Computed values

- SnCs2BrI3 in Immm, no. 71: DFT-PBEsol bulk modulus B_0 14 GPa
- Ti2V6C4AsP3 in Cm: PET-OMat-S (machine-learned potential) bulk modulus B_0 198 GPa
- AlTi3Rh6Ir6 in Fmm2, no. 42: PET-OMAD-S (machine-learned potential) bulk modulus B_0 267 GPa
- Y5SiSe4 in I4/m, no. 87: DFT-PBEsol bulk modulus B_0 82 GPa
- Zn4Si4Bi6SbP in P1: PET-OMat-S+D3(BJ) (machine-learned potential) bulk modulus B_0 49 GPa
- Al2InPSb2 in Imm2, no. 44: PET-OMat-S+D3(BJ) (machine-learned potential) bulk modulus B_0 58 GPa
- NiMn2Cr in Fm-3m, no. 225: PET-OMat-S (machine-learned potential) bulk modulus B_0 137 GPa
- ZnKRbSi in Amm2, no. 38: DFT-PBEsol bulk modulus B_0 18 GPa
- W6NbTa5 in Immm, no. 71: DFT-PBEsol bulk modulus B_0 261 GPa
- Al5As3Sb2 in Cm, no. 8: DFT-PBEsol bulk modulus B_0 64 GPa
- ZnIrLa in Pnma, no. 62: DFT-PBEsol bulk modulus B_0 108 GPa
- InGa3N2Sb2 in C2: DFT-PBEsol bulk modulus B_0 89 GPa